Crystal & Space group & Theory & Remark & Result \\
\hline
Pd₆Ag₃Ge (31-1) & P2₁/m & RPBE & on (31−1), next to Pd & dissociation barrier of adsorbed O₂ (RPBE) 0.70 eV; dissociative adsorption barrier of gas-phase O₂ (RPBE) 0.34 eV; DFT-RPBE transition state energy for dissociative chemisorption of O₂ 0.338 eV \\
LiCu2F5 & C2/c & DFT (r2SCAN) & - & shear modulus μ 30 GPa; E 80 GPa \\